Calculated properties

With MS0, we obtain for trigonal Ti3TaTl2C2 [P3m1, No. 156] (at 6 GPa) a mean density of states in a window of roughly ±0.2 eV centred on E_F of 0.337 states/eV per atom.
Calculations on trigonal Rh3Zn2Sb [P-3m1, No. 164] (-0.8% uniaxial strain along [11-20]) with LAK yield a mean density of states in a window of roughly ±0.2 eV centred on E_F of 0.406 states/eV per atom.